amorphous SiBCN with 8% H (modelled as Si28B24N54C8H10), reaction Si-N + HF → Si-F + H-N of one molecule with one Si-N bond, at one 1.86 Å bond picked for a low transition state, with the attacked Si bonded to 3 N and 1 C, and the leaving N to 3 Si at angles of 107° and 119° to the bond / rev-vdW-DF2 on r2SCAN+rVV10 geometries (remark: barely checked against measurements; the glass is a bond-switching model; this glass's gap and easiest reactions may be those of defects; probably about 0.2 eV too low, to judge by coupled cluster on molecules; the attacked bond doesn't fully break) / energy of the activated complex relative to the free gas and the bare glass: -0.68 eV / Ea (from the molecule's lowest state next to the bond): 0.16 eV
clean Ti-terminated TiN(111) surface with an adsorbed Ta_6 cluster, putative global minimum, unreacted with the surface / PBEsol (remark: the same calculation in r2SCAN+rVV10 missed its lab check; a larger cell may hold a lower, longer shape; the slab's magnetism may be an artefact) / energy per metal atom referenced to the bulk phase of the metal: 0.96 eV / Eb/n relative to isolated gas-phase atoms (positive = bound): 7.97 eV / binding energy relative to separate adsorbed clusters of 4 and 2 atoms (positive if bound): 1.61 eV / binding energy relative to separate adsorbed clusters of 3 and 3 atoms (positive if bound): 1.74 eV
adsorbed layer of carbon atoms on the Si termination of C49-TiSi2(021) (lattice constants a < c < b), simulation cell of 1.36 nm² in the surface plane / rev-vdW-DF2 (remark: not checked against measurements) / E_form per adsorbate (mean, 0.7 nm⁻², reference states CH4(g), H2(g)): 1.26 eV / E_form per adsorbate (mean, 2.2 nm⁻², reference states CH4(g), H2(g)): 1.26 eV / E_form per adsorbate (mean, 3.7 nm⁻², reference states CH4(g), H2(g)): 1.26 eV / E_form per adsorbate (mean, 5.9 nm⁻², reference states CH4(g), H2(g)): 1.66 eV / E_form per adsorbate (mean, 7.4 nm⁻², reference states CH4(g), H2(g)): 1.77 eV
BeO (beryllium oxide) (No. 186), (10-10) inversion domain boundary with the IDB* structure, normal strain of +3% across the plane (positive = tensile), σ⊥ held at the resulting value and its work included, one per 31 Å in a periodic cell / r²SCAN (remark: not checked against measurements) / theoretical BGN: 0.041 eV / ΔEv relative to the perfect crystal: 0.027 eV / conduction band offset relative to the perfect crystal (positive upward): -0.013 eV